{"compound": "periclase (magnesium oxide)", "system": "complex formed by a boron-for-magnesium substitution and a boron-for-magnesium substitution (B_{Mg}–B_{Mg}), charge 0, atom: B with 3 O at 1.49 to 1.62 Å, 1 B at 1.61 Å and 3 Mg at 2.47 to 2.51 Å, part of the defect", "method": "PBEsol ΔSCF on r2SCAN geometries", "remark": "such values missed their lab check, which had only other elements", "B 1s BE shift referenced to the boron-on-magnesium defect with charge +1 [eV]": -3.03}